Computed values

hydroxylated wurtzite ZnO(0001), with 5.6 bridging OH per nm², reaction O-H* + Sn(tBu)(NMe2)3 → O-Sn(tBu)(NMe2)2* + HNMe2 (first ligand exchange), 1.08 nm² cell | transition-state theory on r²SCAN+rVV10 (remark: this method missed its lab check on barriers; the polar slab has an unscreened field) | log10 of the rate constant of crossing the barrier in s⁻¹ (from the adsorbed state, 100 °C) 11.3 | log10 of the rate constant of crossing the barrier in s⁻¹ (from the adsorbed state, 200 °C) 11.7 | log10 of the rate constant of crossing the barrier in s⁻¹ (from the adsorbed state, 300 °C) 11.9 | log10 of the rate constant of crossing the barrier in s⁻¹ (from the adsorbed state, 400 °C) 12.0
one Ti atom on substrate-free monolayer 1H-MoS₂ with an isolated O_S point defect in the top S sublayer | r²SCAN+rVV10 (remark: not checked against measurements; assumes that the spin changes freely) | barrier to pass through the sheet from where it lands (from above) 2.68 eV | barrier to pass through the sheet from where it lands (from below) 1.76 eV